Computed values

* MnPO₄ in C2/c, monoclinic: r2SCAN maximum local moment m_max 3.25 μ_B, spontaneous magnetization 0.71 T, energetic preference for ferromagnetism over the lowest-lying alternative ordering 3 meV per magnetic atom
* Sr₂CoPoO₆ in P2₁/c, monoclinic: r²SCAN+U crystallographic density D_x 6.68 g/cm3, decomposition energy (negative if stable) 20 meV/atom
* ordered Sb₂Se₁.₅S₁.₅ in Pmc2₁, orthorhombic: r²SCAN+D4 net magnetization 0.00 μB/atom
* Li4Pd2SnSi in P-4m2: r2SCAN elastic shear modulus 37 GPa, Young's modulus E 95 GPa
* Na₃Cu₈Se₈ in P3̄m1, trigonal: r²SCAN+rVV10 E_f -0.46 eV/atom
* La₆Ga₂As₇ in R3̄, rhombohedral, spin polarization neglected: r2SCAN calculated E_g 0.00 eV
* Fe₂SiSe₄ in P4̄2m, tetragonal: r2SCAN E_f -0.41 eV/atom
* Na3UO4 in Cmmm: r²SCAN+U net magnetization 0.00 μB/atom